First-principles data

| Crystal | Symmetry | Theory | Remark | Alloy formation enthalpy from the Pm parent compounds GeSn₃Si₂N₈ and GeHf₃Si₂N₈ [meV/atom] |
|---|---|---|---|---|
| GeHf2SnSi2N8 | Pm | HSE03 | doubtful: it includes the strain energy of another functional's geometry | -5.701 |